{"formula": "LiFeAs (lithium iron arsenide)", "case": "slab cut parallel to the (100) plane, slab thickness of about 8 Å", "xc": "LDA", "net magnetization [μ_B/atom]": 0.47}
{"formula": "InGaSSe", "sg": "R3m", "xc": "PET-MAD-S 1.6+D3(BJ) (machine-learned potential)", "formation energy [eV atom⁻¹]": -0.71}